Computed values

According to transition-state theory on r²SCAN+rVV10, trimethylgallium adsorbed on amorphous Al2O3 surface bearing 7.2 OH groups per nm² (1.11 nm² surface unit cell, gas-phase pressure of 10 Pa) (remark: not checked against measurements; includes a surface proton's move; one patch of a glass that a learned potential made; the slab has a lower form) has a log10 of the equilibrium fractional coverage by the intact molecule, ignoring reactions (250 °C) of -2.3. According to transition-state theory on ωB97M-V//r²SCAN+rVV10, Hf(NO3)4 adsorbed on a full inhibitor layer of acetic acid (bound by AcOH + NH2* → C2H3O2* + NH3; 4.3 per nm²) on NH2/NH-terminated amorphous Si3N4 (4.3 NH2/nm², 4.3 NH/nm²) (1.16 nm² surface unit cell, gas-phase pressure of 10 Pa) (remark: not checked against measurements; one patch of a glass that a learned potential made; the slab has a lower form; with estimated vibrations) has a log10 of the equilibrium fractional coverage by the intact molecule, ignoring reactions (250 °C) of -4.0. At the transition-state theory on r²SCAN+rVV10 level, trichloro(cyclopentadienyl)hafnium adsorbed on a full inhibitor layer of acetylacetone (enol) (bound by Hacac → C5H7O2* + ½ H2; 2.5 per nm²), less one molecule per cell, on clean Ru(0001) surface (1.57 nm² surface unit cell, gas-phase pressure of 10 Pa) (remark: not checked against measurements; with estimated vibrations) shows a log10 of the equilibrium fractional coverage by the intact molecule, ignoring reactions (250 °C) of -2.1. At the transition-state theory on optB88-vdW//r²SCAN+rVV10 level, benzoic acid adsorbed on bare W(110) (1.13 nm² cell, gas at 10 Pa) (remark: not checked against measurements) shows a log10 of the equilibrium fractional coverage by the intact molecule, ignoring reactions (250 °C) of 0.0. At the transition-state theory on rev-vdW-DF2//r²SCAN+rVV10 level, bis(cyclopentadienyl)cobalt adsorbed on TiN(111), with a full layer of O in the places of the next N, and H on one O in three (0.93 nm² cell, gas at 10 Pa) (remark: not checked against measurements) shows a log10 of the equilibrium fractional coverage by the intact molecule, ignoring reactions (250 °C) of -6.0. At the transition-state theory on r²SCAN+rVV10 level, tetrakis(tert-butoxo)hafnium adsorbed on a full inhibitor layer of acetylacetone (enol) (bound by Hacac → C5H7O2* + ½ H2; 2.7 per nm²) on clean Cu(111) surface (1.48 nm² surface unit cell, gas-phase pressure of 10 Pa) (remark: not checked against measurements; the inhibitors move aside, over an unknown barrier; with estimated vibrations) shows a log10 of the equilibrium fractional coverage by the intact molecule, ignoring reactions (250 °C) of -10.6. According to transition-state theory on ωB97M-V//r²SCAN+rVV10, SnCl4 adsorbed on methylated a-SiO2 representing SiOCH, with surface densities of 2.8 nm⁻² for Si-CH3 and 1.4 nm⁻² for OH (1.45 nm² surface unit cell, gas-phase pressure of 10 Pa) (remark: not checked against measurements; one patch of a glass that a learned potential made; the slab may have a lower form) has a log10 of the equilibrium fractional coverage by the intact molecule, ignoring reactions (250 °C) of -7.9. According to transition-state theory on r²SCAN+rVV10, MoO2Cl2 adsorbed on a full inhibitor layer of chlorotrimethylsilane (bound by SiMe3Cl → SiC3H9* + Cl*; 2.0 per nm²) on clean Mo(110) surface (1.54 nm² surface unit cell, gas-phase pressure of 10 Pa) (remark: not checked against measurements; the inhibitors move aside, over an unknown barrier; with estimated vibrations) has a log10 of the equilibrium fractional coverage by the intact molecule, ignoring reactions (400 °C) of 0.0. According to transition-state theory on HSE06-D3(BJ)//r²SCAN+rVV10, butyl(dimethylamino)dimethylsilane adsorbed on amorphous HfO2 surface bearing 6.7 OH groups per nm² (1.19 nm² surface unit cell, gas-phase pressure of 10 Pa) (remark: not checked against measurements; crowded by its periodic images; one patch of a glass that a learned potential made) has a log10 of the equilibrium fractional coverage by the intact molecule, ignoring reactions (250 °C) of -2.1. At the transition-state theory on HSE06-D3(BJ)//r²SCAN+rVV10 level, HfCl4 adsorbed on a full inhibitor layer of 3-hexyne (bound by hexyne + H* → C6H11*; 2.8 per nm²), less one molecule per cell, on Cu2O(100) model of the Cu native oxide, with 5.6 bridging OH sites per nm² (1.43 nm² surface unit cell, gas-phase pressure of 10 Pa) (remark: not checked against measurements; with estimated vibrations) shows a log10 of the equilibrium fractional coverage by the intact molecule, ignoring reactions (250 °C) of -1.4. According to transition-state theory on optB88-vdW//r²SCAN+rVV10, HfCl4 adsorbed on a full inhibitor layer of aniline (bound by aniline + OH* → C6H6N* + H2O; 2.3 per nm²), less one molecule per cell, on hydroxylated monoclinic ZrO2(-111) with 4.5 bridging OH nm⁻² (1.33 nm² surface unit cell, gas-phase pressure of 10 Pa) (remark: not checked against measurements; with estimated vibrations) has a log10 of the equilibrium fractional coverage by the intact molecule, ignoring reactions (250 °C) of 0.0.